First-principles data

Task: estimate the r2SCAN+rVV10 result for GaInZn2O5 (P63/mmc, no. 194).
Answer: bulk modulus 177 GPa

Q: What does r2SCAN+rVV10 give for defect chalcopyrite CdGa2S4 (I-4)?
A: The bulk modulus is 46 GPa.

Task: estimate the r2SCAN result for Zr6ON5 (P63/mcm, no. 193).
Answer: bulk modulus 240 GPa

Task: estimate the r2SCAN+rVV10 result for AuLa4Br5 (C2/m, no. 12).
Answer: bulk modulus 21 GPa

Task: estimate the r2SCAN result for AlPt3U2 (C2/m, no. 12).
Answer: bulk modulus 133 GPa

Q: What does r2SCAN+rVV10 give for V3Si2O8 (Cmce, no. 64)?
A: The bulk modulus is 191 GPa.

Task: estimate the r2SCAN result for GaSc3 (P63/mmc, no. 194).
Answer: bulk modulus 71 GPa

Task: estimate the r2SCAN+U result for LiCr(CO3)2 (R-3).
Answer: bulk modulus 84 GPa

Q: What does r2SCAN+rVV10 give for UPr2N3 (C2/m, no. 12)?
A: The bulk modulus is 160 GPa.

Q: What does r2SCAN give for Sn4As3 (R-3m)?
A: The bulk modulus is 50 GPa.

Task: estimate the r2SCAN result for SnCu2Th2 (P4/mbm, no. 127).
Answer: bulk modulus 91 GPa

Q: What does r2SCAN+rVV10 give for Rh3Mg5 (I4/mmm, no. 139)?
A: The bulk modulus is 100 GPa.

Q: What does r2SCAN give for Co2Si (Amm2, no. 38)?
A: The bulk modulus is 224 GPa.

Task: estimate the r2SCAN+rVV10 result for Ag2HgS2 (C2/m).
Answer: bulk modulus 31 GPa

Q: What does r2SCAN+rVV10 give for Ba2P2S5 (Pca21, no. 29)?
A: The bulk modulus is 31 GPa.

Q: What does r2SCAN give for CrHg8Ag16Si7O32 (P1, no. 1)?
A: The bulk modulus is 63 GPa.